Simulation summary

| formula | space group | case | observed | theory | remark | WF [eV] |
|---|---|---|---|---|---|---|
| (10-10) Ru₃Co₂NiAl₆ surface | P-3m1 | 10.7 Å film | - | DFT-PBEsol | - | 4.59 |
| (101) C16 Zr₂Fe surface | - | 8.3 Å film | - | DFT (r2SCAN) | - | 3.72 |
| (311) Mn surface | Fm-3m | 13.6 Å film | Mn (I-43m): work function = 4.1 eV (photoelectric) | DFT (LDA) | doubtful | 4.72 |
| HfC | - | (110)-oriented slab, about 10 Å thick | - | RPBE | - | 3.31 |
| (100) Hg₃In surface | Pmmn | 5.7 Å film | - | DFT-PBE | - | 3.90 |
| HfZrTaSe₆ | - | atomically thin sheet | - | DFT-PBE | - | 4.94 |
| (001) Zr₂Ag surface | I4/mmm | 6.0 Å film | - | DFT-PBE | - | 3.82 |
| (0001) HfZr₃ surface | P6₃/mmc | 10.2 Å film | - | DFT-PBE | - | 4.48 |
| SnGeBi4Se8 | - | Pb substituting for Bi (site 3 of 4) in a sheet, 25% Pb | - | DFT (r2SCAN) | doubtful | 5.60 |
| Hf3Zr2 | C2/m | (001) surface, 7.2 Å film | - | DFT (LDA) | - | 3.23 |
| (101) RhPb₂ surface | I4/mcm | 8.9 Å film | - | DFT (r2SCAN) | - | 4.03 |
| GeSb₂SeTe₃ | - | Sn substituting for Sb (next to 6 Te) in a sheet, 12.5% Sn | - | DFT (r2SCAN) | doubtful | 4.55 |
| In3GaTe4 | P-1 | (010) surface, 7.0 Å film | - | DFT (r2SCAN) | doubtful | 4.54 |
| NaFeAs | - | (100)-oriented slab, about 8 Å thick (on the ordered crystal's own axes) | - | DFT-PBE | - | 3.23 |
| Mg2Si | - | (110) film, about 11 Å thick, with Pb for the outermost Mg | - | SCAN | - | 3.57 |
| Ti4NbN5 | I4/m | (100) surface, 6.8 Å film | - | DFT-PBE | - | 2.99 |
| (110) CsCl-type FeAl surface | - | 6.2 Å film | - | DFT (r2SCAN) | doubtful | 4.63 |
| TiVO4 | Cmmm | (100) surface, 9.7 Å film | - | DFT-PBEsol | - | 5.93 |
| (110) Si₂SnGe surface | P4/mmm | 10.9 Å film | - | DFT-PBEsol | - | 4.37 |
| TaRhTe₄ | Pmn2₁ | atomically thin sheet, 2 layers | - | DFT-PBE | - | 4.39 |
| (11-20) NiAgAl₂ surface | R-3m | 5.6 Å film | - | DFT-PBE | - | 4.24 |
| (110) IrCoNiCu surface | Pmm2 | 6.4 Å film | - | DFT-PBE | - | 5.11 |
| (11-20) SiC surface | R-3m | 4.6 Å film | SiC (phase not stated): work function = 3.5 eV (thermionic emission) | rev-vdW-DF2 | - | 4.61 |
| (10-10) Hf₂CH surface | R-3m | 4.7 Å film | - | DFT-PBEsol | - | 3.98 |
| (10-10) Mg₂PtSi surface | P6₃/mmc | 3.7 Å film | - | DFT-PBE | - | 3.01 |
| (110) Ti₂GaAl surface | Pmmm | 6.9 Å film | - | PBEsol+SOC | - | 4.37 |
| (110) NbO surface | Pm-3m | 10.9 Å film | - | DFT (r2SCAN) | - | 3.15 |
| (10-10) D019 Ni₃Sn surface | - | 9.1 Å film | - | DFT-PBEsol | - | 4.51 |
| Nb2Cr2CN | P21/m | (010) surface, 9.1 Å film | - | r2SCAN+rVV10 | doubtful: a missing or small moment may come from starting with too little spin, or none | 4.03 |
| FeNiB₂ | - | (010)-oriented slab, about 7 Å thick (on the ordered crystal's own axes), with Pd for the outermost Fe | - | DFT-PBE | doubtful | 4.69 |
| (111) CaF2-type NiSi₂ surface | - | 6.3 Å film | NiSi2 (Fm-3m): work function = 5.03 eV | DFT-PBE | - | 4.56 |
| (100) Co₂HfSi₂ surface | I4/mmm | 3.7 Å film | - | DFT-PBE | - | 4.68 |